Crystal	Space group	Method	Colour parameter L*	a* (CIELAB colour)	Colour coordinate b*	Chroma in the CIE L*a*b* colour space
AgKF$_{5}$	C2/m, no. 12	DFT (r2SCAN)	68	1	7	7